We ran PBEsol on the (100) surface of TiWO4 (space group I-4m2) (5.8 Å film) and found that its surface energy is 1.47 J/m2.

We ran PBEsol on the (11-20) surface of CaZrO3 (space group P3m1) (3.5 Å film) and found that its ionization energy is 5.52 eV.